{"formula": "bare silicon (111) in the adatom and rest-atom (2×2) reconstruction", "case": "C atom (bonded to 2 C and O) of intact adsorbed acetylacetone (enol), surface concentration Γ = 0.65 nm⁻²", "xc": "HSE06 ΔSCF on r2SCAN+rVV10 geometries", "remark": "the real surface's full reconstruction is left out; at best metastable, as a reacted form is lower; less sure, as electrons probably drifted into a level that the hole pulls down", "binding energy Eb of the carbon 1s level with respect to the vacuum level of the surface without adsorbates (calibrated to one measured line) [eV]": 290.75}
{"formula": "fluorinated (-111) surface of monoclinic HfO2 with 18.3 F atoms per nm²", "case": "C atom (bonded to 2 H, C and S) of intact adsorbed BuSH, surface concentration Γ = 0.76 nm⁻²", "xc": "r2SCAN ΔSCF on r2SCAN+rVV10 geometries", "remark": "its lab check passed, but had no case like this; the surface is metastable, as it has a lower form; a bond of the surface opens", "binding energy Eb of the carbon 1s level with respect to the vacuum level of the surface without adsorbates (calibrated to one measured line) [eV]": 291.26}